First-principles data

| Formula | Symmetry | System | Functional | Remark | Result |
|---|---|---|---|---|---|
| Si-I | - | zinc–carbon defect pair (Zn$_{\mathrm{Si}}$–C$_{\mathrm{Si}}$), charge 0, spin 1, about C3v symmetry, nucleus: Si with 4 Si at 2.35 to 2.37 Å, 2.35 Å from the atom with the most spin, mean of 3 alike | r²SCAN on HSE06 geometries | - | Voronoi atomic spin population ρ 0.007 electrons |
| β-Si3N4 | P63/m | O on N's site next to P on Si's site, charge -1, spin 1/2, on the N site with 3 Si at a mean 1.73 Å, about C1 symmetry, nucleus: Si with 4 N at 1.73 to 1.76 Å, 2.99 Å from the atom with the most spin | HSE06 | this charge is never the stable one | Voronoi atomic spin population ρ 0.008 electrons; PAW-sphere s spin population of the atom 0.004 electrons; p-orbital spin population in the atom's PAW sphere 0.003 electrons; integrated d spin density inside the atomic PAW sphere 0.001 electrons |
| 4H-SiC | #186 | vacancy–vacancy defect pair (V$_{\mathrm{Si}}$–V$_{\mathrm{C}}$), 4H polytype, charge +1, spin 3/2, on the hexagonal site of C and the hexagonal site of Si, about C3v symmetry, nucleus: Si with 3 C at 1.86 to 1.87 Å, 3.27 Å from the atom with the most spin, mean of 3 alike | PBEsol on HSE06 geometries | a state with opposed spins is lower; not HSE06's ground state; not a gapped ground state in this method | Voronoi atomic spin population ρ 0.019 electrons |
| m-HfO$_2$ | - | vacancy–silicon defect pair (V$_{\mathrm{O}}$–Si$_{\mathrm{Hf}}$), charge +1, spin 1/2, on the O site with 3 Hf at a mean 2.08 Å, about C1 symmetry, nucleus: Hf with 6 O at 2.02 to 2.29 Å, 3.8 Å from the atom with the most spin | DD-PBE0 on HSE06 geometries | this charge is never the stable one | Voronoi atomic spin population ρ 0.291 electrons |
| quartz (SiO$_2$) | #154 | nitrogen at the oxygen position, charge +1, spin 1, about C1 symmetry, nucleus: Si with 3 O at 1.58 to 1.59 Å and 1 N at 1.80 Å, 1.8 Å from the atom with the most spin | HSE06 | HSE06, which gave the structure, may spread the hole too far | Voronoi atomic spin population ρ -0.004 electrons; PAW-sphere s spin population of the atom -0.005 electrons; p-orbital spin population in the atom's PAW sphere -0.013 electrons; integrated d spin density inside the atomic PAW sphere 0.001 electrons |